Relaxed structures from a DFT study of a C vacancy near the interface of SiO2 on 4H-SiC(1-100)

They can include metastable forms and reference structures, such as a clean host or a free molecule. Learned potentials proposed many of the starting structures, and made any amorphous part.

A periodic cell (C159H8O138Si224), relaxed in HSE06:
529
Lattice="12.3112 10.0772 0 -12.3112 10.0772 0 -0.1149 0.7693 25.09" pbc="T T T"
Si -4.682 5.169 0.192
Si 4.534 5.279 0.185
C -4.54 7.075 0.21
C 7.772 7.072 0.214
C -7.694 7.194 0.162
C 4.616 7.193 0.168
H -9.266 10.028 0.188
H 3.046 10.026 0.188
Si -4.682 15.245 0.198
Si 4.533 15.357 0.182
C 1.497 17.261 0.249
Si 1.486 5.296 0.33
C 1.499 7.186 0.254
Si 1.485 15.371 0.327
Si -1.558 5.146 0.365
C -1.563 7.038 0.378
Si -1.558 15.22 0.37
C -1.562 17.113 0.379
Si 3.034 2.785 1.13
C -3.155 4.541 1.138
Si -9.246 7.761 1.139
Si -6.138 7.77 1.067
Si 3.066 7.761 1.143
Si 6.174 7.77 1.067
Si 3.034 12.862 1.126
C -3.155 14.618 1.145
C -6.23 14.653 1.063
C 6.081 14.654 1.059
Si -0.01 2.648 1.172
Si -3.12 2.696 1.241
C -0.005 4.535 1.186
C 3.042 4.678 1.195
Si -3.09 7.756 1.213
Si -0.024 7.76 1.194
Si 9.222 7.754 1.214
C -9.259 9.629 1.211
C -0.069 9.639 1.211
C 3.053 9.629 1.211
C -6.135 9.654 1.177
C -3.112 9.652 1.2
C 6.176 9.653 1.177
C 9.2 9.65 1.2
Si -0.009 12.726 1.174
Si -6.207 12.768 1.153
Si -3.12 12.773 1.245
Si 6.104 12.769 1.15
C -0.004 14.612 1.189
C 3.041 14.755 1.193
Si -0.024 17.835 1.196
C -0.069 19.714 1.211
C 1.536 2.085 2.038
Si -7.71 10.279 2.034
Si 4.601 10.279 2.033
C -7.755 12.178 2.012
C 1.54 12.163 2.037
C 4.557 12.178 2.01
C -1.561 2.078 2.083
Si -10.804 10.269 2.053
Si -4.639 10.266 2.107
Si -1.58 10.262 2.111
Si 1.509 10.27 2.053
Si 7.672 10.265 2.104
Si 10.73 10.261 2.11
C -4.673 12.162 2.083
C -1.56 12.157 2.084
C 7.639 12.161 2.078
Si -6.195 5.216 2.881
Si -3.126 5.21 2.923
Si 6.118 5.214 2.885
C -6.155 7.115 2.863
C 3.062 7.136 2.928
C 6.157 7.113 2.864
Si -3.125 15.286 2.929
C 3.062 17.213 2.927
Si -0.023 5.199 2.956
Si 3.053 5.249 2.958
C -3.098 7.105 2.96
C -0.02 7.099 2.951
Si -0.022 15.275 2.961
Si 3.052 15.326 2.957
C -3.096 17.181 2.962
C -0.019 17.176 2.954
Si -1.563 2.7 3.841
Si 1.52 2.704 3.819
C -4.662 4.592 3.807
C -1.579 4.587 3.821
C 1.517 4.593 3.846
C 4.593 4.597 3.812
Si -7.7 7.75 3.791
Si -4.641 7.734 3.822
Si -1.557 7.729 3.844
Si 1.52 7.744 3.829
Si 4.612 7.749 3.79
Si 7.67 7.73 3.822
C -10.804 9.631 3.83
C -7.709 9.638 3.814
C 1.509 9.632 3.828
C 4.603 9.638 3.812
Si -7.735 12.784 3.803
Si -4.655 12.78 3.842
Si -1.562 12.778 3.842
Si 1.523 12.781 3.818
Si 4.577 12.784 3.802
Si 7.656 12.781 3.834
C -4.662 14.668 3.813
C -1.577 14.665 3.827
C 1.519 14.671 3.85
C 4.593 14.675 3.811
Si -1.556 17.804 3.847
Si 1.521 17.82 3.832
C -4.637 9.621 3.86
C -1.568 9.618 3.864
C 7.674 9.619 3.857
C 10.743 9.617 3.864
Si -0.023 0.179 4.727
C -0.022 2.077 4.713
Si -9.256 10.257 4.704
Si -6.182 10.261 4.719
Si -3.101 10.256 4.743
Si -0.022 10.259 4.726
Si 3.055 10.258 4.703
Si 6.13 10.26 4.714
Si 9.209 10.254 4.739
C -9.262 12.153 4.7
C -6.198 12.154 4.7
C -3.104 12.153 4.719
C -0.017 12.156 4.707
C 3.052 12.155 4.702
C 6.118 12.154 4.694
C 9.204 12.152 4.716
Si -4.649 5.224 5.589
Si -1.571 5.221 5.598
Si 1.511 5.222 5.617
Si 4.596 5.222 5.588
C -7.707 7.12 5.577
C -4.639 7.115 5.598
C -1.561 7.11 5.614
C 1.517 7.115 5.609
C 4.604 7.119 5.575
C 7.671 7.111 5.598
Si -4.648 15.296 5.597
Si -1.57 15.296 5.606
Si 1.51 15.299 5.624
Si 4.594 15.301 5.588
C -1.56 17.188 5.618
C 1.517 17.194 5.614
Si -0.029 2.7 6.482
C -3.104 4.589 6.482
C -0.039 4.588 6.495
C 3.057 4.59 6.492
Si -6.174 7.743 6.48
Si -3.098 7.741 6.497
Si -0.026 7.737 6.501
Si 3.064 7.737 6.48
Si 6.136 7.737 6.479
C -9.259 9.625 6.482
C -6.178 9.629 6.489
C -3.092 9.627 6.51
C -0.022 9.624 6.497
C 3.053 9.625 6.479
C 6.135 9.626 6.484
C 9.216 9.623 6.506
Si -9.264 12.778 6.467
Si -6.187 12.775 6.47
Si -3.094 12.775 6.492
Si -0.024 12.779 6.477
Si 3.049 12.778 6.472
Si 6.127 12.777 6.46
Si 9.207 12.778 6.484
C -6.188 14.663 6.475
C -3.102 14.666 6.491
C -0.038 14.67 6.504
C 3.058 14.669 6.499
C 6.125 14.665 6.468
Si -3.101 17.811 6.497
Si -0.026 17.812 6.507
Si 3.064 17.814 6.485
C -0.025 19.702 6.502
C 4.594 12.149 7.327
C -7.735 12.151 7.336
C -4.643 12.152 7.343
C -1.563 2.077 7.379
C 1.506 2.072 7.358
Si -10.797 10.255 7.373
Si -7.721 10.257 7.362
Si -4.635 10.26 7.379
Si -1.55 10.26 7.397
Si 1.512 10.257 7.374
Si 4.592 10.253 7.355
Si 7.674 10.256 7.37
Si 10.752 10.255 7.39
C -1.542 12.159 7.376
C 1.505 12.151 7.354
C 7.667 12.15 7.35
C -6.164 7.113 8.249
C 6.143 7.107 8.249
Si -6.182 15.29 8.246
Si 6.125 15.299 8.236
Si -3.103 5.225 8.259
Si -0.047 5.218 8.273
Si 3.061 5.218 8.274
C -3.094 7.114 8.272
C -0.034 7.107 8.281
C 3.065 7.109 8.263
Si -3.102 15.293 8.276
Si -0.051 15.297 8.291
Si 3.057 15.296 8.284
C -3.1 17.189 8.272
C -0.034 17.191 8.292
C 3.067 17.191 8.272
Si -1.577 2.706 9.15
Si 1.501 2.693 9.118
C -4.651 4.587 9.095
C 1.494 4.576 9.136
Si -7.686 7.732 9.146
Si 1.517 7.734 9.14
Si 4.619 7.72 9.146
C -7.715 9.616 9.129
C -4.625 9.627 9.148
C 4.599 9.606 9.12
C 7.682 9.624 9.14
Si -7.722 12.778 9.093
Si -4.629 12.769 9.115
Si 1.494 12.766 9.123
Si 4.598 12.778 9.077
Si 7.663 12.779 9.115
C -4.65 14.664 9.114
C -1.582 4.592 9.202
C 4.603 4.587 9.168
Si -4.63 7.746 9.156
Si -1.57 7.737 9.187
Si 7.673 7.736 9.152
C -10.802 9.626 9.158
C -1.542 9.621 9.171
C 1.508 9.619 9.15
C 10.755 9.623 9.172
Si -1.541 12.781 9.164
C -1.582 14.679 9.226
C 1.492 14.661 9.151
C 4.612 14.668 9.169
Si -1.581 17.808 9.187
Si 1.519 17.813 9.15
C -6.204 12.145 9.923
C 3.061 12.116 9.904
C -0.03 2.081 10.047
Si -9.244 10.231 10.013
Si 3.063 10.218 10.006
Si -6.171 10.267 10.004
Si -3.082 10.271 10.045
Si 6.13 10.26 9.984
Si 9.214 10.259 10.039
C -9.272 12.128 9.979
C -3.072 12.146 9.957
C 6.114 12.143 9.952
C 9.198 12.144 10.011
Si -0.017 10.255 10.083
C 0 12.163 10.097
Si -0.027 20.332 10.058
Si -4.658 5.228 10.841
Si 1.493 5.219 10.893
C -7.648 7.117 10.933
C -4.622 7.121 10.934
C 1.523 7.103 10.907
C 4.65 7.093 10.936
C 7.671 7.126 10.933
Si -4.668 15.293 10.876
Si 1.479 15.307 10.916
C 1.521 17.207 10.931
Si -1.589 5.231 11.009
Si 4.657 5.192 10.979
C -1.578 7.116 11
Si 4.649 15.296 10.979
C -1.602 17.22 11
Si -1.615 15.309 11.055
Si 3.04 12.772 11.599
C 3.011 4.546 11.748
C 6.137 9.678 11.745
Si -6.136 12.722 11.686
Si 6.076 12.746 11.705
Si -9.238 12.771 11.695
C 3.034 14.662 11.735
Si -0.046 2.716 11.797
C -3.184 4.548 11.781
Si -0.008 7.731 11.809
Si 3.095 7.683 11.768
Si -6.126 7.803 11.833
Si 6.164 7.804 11.819
C -9.24 9.605 11.818
C 3.075 9.557 11.789
C -6.175 9.659 11.76
C -3.061 9.656 11.82
C 9.22 9.682 11.831
Si -3.128 12.706 11.751
Si 9.215 12.751 11.777
C -3.214 14.594 11.824
Si -0.028 17.828 11.806
Si 3.11 17.777 11.777
C -0.012 4.582 11.908
Si -3.122 7.803 11.872
C -0.004 9.598 11.882
Si -0.015 12.816 11.913
C -6.115 14.616 11.859
C 6.213 14.62 11.852
C -0.043 14.721 11.933
Si -3.151 17.877 11.868
C -0.015 19.719 11.885
O 1.528 1.963 12.396
C -4.647 12.117 12.453
Si 4.593 10.273 12.639
Si -4.632 10.37 12.628
C 1.62 12.127 12.635
C -7.772 12.162 12.589
C 4.521 12.164 12.579
C 7.618 12.187 12.636
C -1.527 2.067 12.69
Si -10.751 10.242 12.659
Si 1.572 10.222 12.681
Si -7.682 10.279 12.672
Si 7.645 10.315 12.667
C -1.572 12.141 12.671
Si -1.548 10.275 12.771
Si 10.746 10.273 12.783
O -3.607 4.92 13.134
O 3.184 6.9 13.22
O -3.656 14.798 13.208
O 3.273 17 13.223
O 0.018 7.02 13.295
O -0.057 17.182 13.309
Si 3.003 5.297 13.436
O 6.338 7.545 13.446
Si 2.985 15.407 13.438
O -5.913 7.487 13.455
O -3.328 7.54 13.5
Si 7.157 14.52 13.518
O -3.375 17.581 13.486
Si 0.122 5.428 13.61
Si -5.249 14.468 13.599
Si 0.085 15.581 13.617
H -1.584 2.49 13.701
H -1.68 12.533 13.691
O 2.126 12.608 13.915
O 7.318 12.905 13.866
H 4.638 9.83 14.046
O -4.683 9.72 14.143
H -7.671 9.827 14.077
Si 3.765 12.855 14.108
O 4.159 4.517 14.232
O 1.591 5.043 14.184
O 7.626 9.694 14.169
O 1.73 9.756 14.223
O -10.621 9.987 14.238
Si -7.565 13.047 14.176
O 1.567 15.326 14.194
Si -4.639 8.11 14.313
Si 7.634 8.059 14.329
O -1.485 9.824 14.35
O 4.009 14.481 14.302
O 10.786 9.84 14.358
O -5.983 13.213 14.41
O -0.913 5.053 14.785
O -0.927 15.185 14.806
O -5.658 5.114 14.864
O -5.473 15.503 14.85
O -8.322 12.311 15.39
O 4.186 12.182 15.488
Si -10.551 9.149 15.645
O 2.796 7.804 15.741
Si 1.753 9.049 15.67
O 2.812 17.989 15.654
O -4.647 7.846 15.914
O 7.669 7.856 15.934
Si -1.129 9.438 15.881
O 0.256 18.686 15.906
Si -1.135 19.527 15.887
O 0.235 8.554 15.957
Si -6.176 15.371 16.314
Si -1.044 4.703 16.36
O -7.271 6.504 16.372
O 5.108 6.546 16.419
Si -1.017 14.781 16.368
Si 6.055 15.309 16.358
O -1.348 3.118 16.47
O -1.325 13.197 16.459
O -2.35 8.704 16.608
O -2.334 18.773 16.625
Si 3.998 7.618 16.824
Si -8.319 7.659 16.756
O 2.252 10.145 16.766
O -10.047 10.199 16.769
O -0.807 10.728 16.778
O 11.505 10.739 16.779
Si -8.218 13.06 16.835
O -6.932 14.013 16.803
Si 4.149 12.973 16.902
O 5.414 13.947 16.944
O -2.297 5.465 17.004
O -7.678 9.155 17.027
O 2.892 13.976 17.044
O 2.869 3.998 17.084
O 4.61 9.123 17.093
O -2.247 15.544 17.059
O 0.344 4.989 17.177
Si -3.804 8.383 17.228
Si 8.515 8.378 17.243
O 0.393 15.039 17.162
O -4.991 5.358 17.307
O -4.96 15.358 17.343
Si -0.638 2.07 17.474
Si -0.641 12.136 17.468
O 0.905 2.491 17.685
Si 3.56 10.219 17.732
Si -8.703 10.268 17.689
O 0.902 12.536 17.718
Si 1.462 4.005 17.846
O -8.162 11.788 17.849
Si 1.495 14.037 17.83
O 4.124 11.726 17.941
Si -3.575 5.57 17.994
O -4.529 9.666 17.961
O 7.789 9.665 17.967
Si -3.548 15.631 18.018
O 3.251 17.326 18.142
O 3.276 7.174 18.209
O -3.636 7.176 18.334
O -3.64 17.243 18.341
O -1.274 2.153 18.944
O -1.3 12.229 18.931
O -3.46 4.389 19.119
O -9.047 9.708 19.171
O 3.182 9.651 19.203
O -3.423 14.469 19.159
O 1.757 4.373 19.385
O 1.82 14.433 19.361
Si -8.965 8.117 19.51
Si -4.303 10.232 19.498
Si 8.005 10.233 19.505
Si 3.33 8.07 19.558
O -2.736 9.818 19.647
O 9.574 9.827 19.654
O -4.434 11.891 19.782
O 7.868 11.894 19.776
O -7.505 7.81 20.121
O 4.799 7.82 20.169
Si -3.766 13.354 20.316
Si 8.53 13.362 20.298
O -0.62 8.206 20.369
O 2.076 17.802 20.401
O -0.617 18.292 20.358
Si -1.051 2.198 20.547
O 2.07 7.649 20.45
O -5.316 9.345 20.462
O 6.999 9.344 20.471
Si -1.045 12.277 20.529
Si -1.648 9.414 20.765
Si -1.651 19.489 20.769
Si 1.182 4.376 20.893
Si 1.212 14.454 20.858
O 0.169 3.126 21.038
O 0.179 13.218 20.992
O 0.437 15.874 21.024
Si 0.632 17.483 21.045
O -2.433 2.84 21.08
O 0.383 5.781 21.079
Si 0.61 7.387 21.077
Si -6.219 8.098 21.054
Si 6.101 8.097 21.076
O -0.79 10.765 21.059
O 11.507 10.764 21.078
O -2.42 12.903 21.099
O -5.396 6.708 21.24
O 6.925 6.705 21.25
O -4.547 14.284 21.433
O 7.76 14.296 21.416
O 2.427 14.243 21.945
O 2.42 4.168 21.952
O -2.633 9.002 21.97
O 9.678 8.985 21.969
Si -4.53 5.677 22.159
Si -4.524 15.745 22.168
O -3.09 6.452 22.349
O -3.082 16.515 22.36
O -6.842 8.367 22.513
O 5.497 8.368 22.544
O 0.635 7.925 22.585
O 0.654 17.995 22.564
Si -2.943 7.907 23.081
O -9.371 8.994 23.144
O 2.944 8.982 23.141
Si -2.934 17.972 23.087
Si 2.739 4.519 23.501
Si 2.738 14.594 23.496
Si -7.832 8.942 23.626
Si 4.48 8.94 23.634
O -5.003 5.486 23.713
Si 1.415 8.805 23.666
O -11.547 10.307 23.705
O 0.775 10.314 23.711
O -5.001 15.561 23.721
Si 1.412 18.879 23.66
O 4.09 5.425 23.766
O -7.332 10.5 23.76
O 4.97 10.503 23.764
O 4.087 15.504 23.762
O 1.458 5.429 23.922
O -4.313 8.247 23.928
O 8.011 8.243 23.935
O -1.812 10.949 23.92
O 10.495 10.944 23.919
O -4.656 10.98 23.884
O 7.652 10.977 23.884
O 1.455 15.502 23.919
H -1.623 5.502 24.043
H -1.624 15.573 24.05
O -1.668 8.116 24.064
O -1.655 18.187 24.064
Si -0.328 1.037 24.586
O 2.858 3.271 24.573
Si -0.324 11.119 24.588
Si -6.129 11.198 24.577
Si 6.179 11.197 24.576
Si -3.235 11.286 24.627
Si 9.073 11.282 24.626
O 2.86 13.348 24.57
O -0.092 2.653 24.785
O -0.089 12.734 24.786
O -6.343 12.804 24.766
O 5.968 12.804 24.763
O -3.226 12.905 24.835
O 9.085 12.902 24.833
